Q: What does r²SCAN give for monoclinic Fe-Ni compound FeNi (space group Cm, #8)?
A: The free-carrier plasma frequency is 6.12 eV, the √⟨v_F²⟩ is 4.72 ×10⁵ m/s, the resistivity–mean free path product (ρλ) is 9.11 ×10⁻¹⁶ Ω m², the ω<sub>p</sub>,min is 5.58 eV, the maximum plasma energy ħω_p is 6.90 eV and the ρλ along the most favorable axis is 6.15 ×10⁻¹⁶ Ω m².

Q: What does r²SCAN give for ω-zirconium?
A: The free-carrier plasma frequency is 3.90 eV, the √⟨v_F²⟩ is 3.99 ×10⁵ m/s, the resistivity–mean free path product (ρλ) is 13.7 ×10⁻¹⁶ Ω m², the ω<sub>p</sub>,min is 3.89 eV, the maximum plasma energy ħω_p is 3.93 eV and the ρλ along the most favorable axis is 13.4 ×10⁻¹⁶ Ω m².

Q: What does r²SCAN give for trigonal LaZrPd<sub>2</sub>Sb<sub>2</sub> (lanthanum zirconium palladium antimonide) (space group P-3m1, #164)?
A: The free-carrier plasma frequency is 1.32 eV, the √⟨v_F²⟩ is 2.81 ×10⁵ m/s, the resistivity–mean free path product (ρλ) is 94.0 ×10⁻¹⁶ Ω m², the ω<sub>p</sub>,min is 1.16 eV, the maximum plasma energy ħω_p is 1.40 eV and the ρλ along the most favorable axis is 89.6 ×10⁻¹⁶ Ω m².

Task: estimate the r²SCAN result for monoclinic Rh-Ir-Pd compound Rh<sub>6</sub>IrPd (space group C2/m, #12).
Answer: free-carrier plasma frequency 6.65 eV, √⟨v_F²⟩ 4.45 ×10⁵ m/s, resistivity–mean free path product (ρλ) 5.38 ×10⁻¹⁶ Ω m², ω<sub>p</sub>,min 6.29 eV, maximum plasma energy ħω_p 7.28 eV and ρλ along the most favorable axis 4.68 ×10⁻¹⁶ Ω m²

Task: estimate the r²SCAN result for rhombohedral Mg<sub>2</sub>Co<sub>3</sub>Sb (magnesium cobalt antimonide) (space group R-3m, #166).
Answer: free-carrier plasma frequency 2.51 eV, √⟨v_F²⟩ 2.98 ×10⁵ m/s, resistivity–mean free path product (ρλ) 26.6 ×10⁻¹⁶ Ω m², ω<sub>p</sub>,min 2.17 eV, maximum plasma energy ħω_p 3.07 eV and ρλ along the most favorable axis 18.7 ×10⁻¹⁶ Ω m²

Q: What does r²SCAN give for CaLa (space group Pmmn)?
A: The free-carrier plasma frequency is 1.47 eV, the √⟨v_F²⟩ is 2.05 ×10⁵ m/s, the resistivity–mean free path product (ρλ) is 52.2 ×10⁻¹⁶ Ω m², the ω<sub>p</sub>,min is 1.31 eV, the maximum plasma energy ħω_p is 1.71 eV and the ρλ along the most favorable axis is 41.3 ×10⁻¹⁶ Ω m².

Task: estimate the r²SCAN result for trigonal Ta<sub>3</sub>C<sub>2</sub> (tantalum carbide) (space group P-3m1, #164).
Answer: free-carrier plasma frequency 2.66 eV, √⟨v_F²⟩ 3.54 ×10⁵ m/s, resistivity–mean free path product (ρλ) 28.7 ×10⁻¹⁶ Ω m², ω<sub>p</sub>,min 1.44 eV, maximum plasma energy ħω_p 3.09 eV and ρλ along the most favorable axis 21.9 ×10⁻¹⁶ Ω m²

Q: What does r²SCAN+rVV10 give for orthorhombic LaY<sub>2</sub>Se<sub>4</sub> (lanthanum yttrium selenide) (space group Cmcm, #63)?
A: The free-carrier plasma frequency is 2.29 eV, the √⟨v_F²⟩ is 4.37 ×10⁵ m/s, the resistivity–mean free path product (ρλ) is 44.9 ×10⁻¹⁶ Ω m², the ω<sub>p</sub>,min is 1.45 eV, the maximum plasma energy ħω_p is 3.21 eV and the ρλ along the most favorable axis is 24.4 ×10⁻¹⁶ Ω m².